Simulation summary

## (110)-oriented orthorhombic NiRu3 surface (Cmc21, no. 36), 4.5 Å thin film
DFT-r2SCAN results
density of states within about 0.2 eV of the Fermi level: 1.492 states/eV per atom

## (11-20)-oriented hexagonal barium disilicide surface (P6/mmm, no. 191), 4.1 Å thin film
DFT (LDA) results
density of states within about 0.2 eV of the Fermi level: 0.389 states/eV per atom

## (010)-oriented orthorhombic TiZrSi4 surface (Amm2, no. 38), 9.0 Å thin film
DFT-PBEsol results
density of states within about 0.2 eV of the Fermi level: 0.499 states/eV per atom

## ZrTiN2 (R-3m), (11-20) surface, 9.3 Å film
DFT-PBEsol results
density of states within about 0.2 eV of the Fermi level: 0.371 states/eV per atom

## (100)-oriented tetragonal Cu2Pt surface (I4/mmm, no. 139), 6.9 Å thin film
DFT-PBEsol results
density of states within about 0.2 eV of the Fermi level: 0.496 states/eV per atom

## (111)-oriented CaF2-type cobalt disilicide surface, 12.3 Å thin film
DFT-r2SCAN results
density of states within about 0.2 eV of the Fermi level: 0.498 states/eV per atom

## HfZrN2 (P-6m2), (11-20) surface, 4.8 Å film
DFT-PBE results
density of states within about 0.2 eV of the Fermi level: 0.652 states/eV per atom

## (100)-oriented tetragonal lithium iron arsenide surface (P4/nmm, no. 129), 9.3 Å thin film
DFT-PBEsol results
remark: doubtful
density of states within about 0.2 eV of the Fermi level: 0.925 states/eV per atom

## monoclinic TaLuS2Se2 (Pm, no. 6), 2D slab, number of layers: 1
DFT (LDA) results
density of states within about 0.2 eV of the Fermi level: 0.135 states/eV per atom

## monoclinic ZrHfSe2Te2 (Pm, no. 6), 2D slab, 2-layer
rev-vdW-DF2 results
density of states within about 0.2 eV of the Fermi level: 0.203 states/eV per atom

## tetragonal tin monoxide
PBE+D3 results
density of states within about 0.2 eV of the Fermi level: 0.036 states/eV per atom

## (010)-oriented monoclinic MoW2Ta2 surface (Cm, no. 8), 6.7 Å thin film
r²SCAN+rVV10 results
remark: doubtful
density of states within about 0.2 eV of the Fermi level: 0.836 states/eV per atom